{"formula": "N diffusion along the Σ7 (0001) twist grain boundary in hcp Ru", "xc": "r2SCAN meta-GGA", "remark": "this method missed its lab check", "E_m(N_i) along [3-1-20] [eV]": 1.66, "E_m(N_i) along [-15-40] [eV]": 1.66}
{"formula": "bulk diffusion of nitrogen in bcc tantalum", "xc": "DFT (PBEsol)", "remark": "the same calculation in r2SCAN missed its lab check", "activation energy for interstitial N migration [eV]": 1.55}